DFT results

HSE06 hybrid DFT run on C₂₂H₂₄Cl₄Cu₂N₆S₂ (space group P1̄, triclinic) finished: computed smallest direct gap = 3.28 eV
r2SCAN+rVV10 run on Cd(NH₃)₂F₂ (space group C2/m, monoclinic) finished: computed smallest direct gap = 4.28 eV
r2SCAN+rVV10 run on C₆H₆Cl₂N₄O₂ (space group P1̄, triclinic) finished: computed smallest direct gap = 3.97 eV
HSE06 hybrid DFT run on BaPuO3 (space group Pnma) finished: computed smallest direct gap = 2.56 eV